Computed values

We ran r2SCAN on the (110) Al₈Mn₄Ca surface (I4/mmm) and found that its surface energy γ is 1.5 J/m2.
We ran r2SCAN0 on AlMg₂₄Ca₇O₃₂ (Fmmm) and found that its average volume per atom is 10 Å3/atom.
We ran r2SCAN on Ir31Ge (Pm-3m) (no spin) and found that its average volume per atom is 14 Å3/atom.
We ran HSE06, as a correction to r2SCAN on a (100)-oriented surface of hafnon (HfSiO₄) and found that its E_vac − EC (HSE06) is 1.88 eV and its IP (HSE06) is 9.12 eV.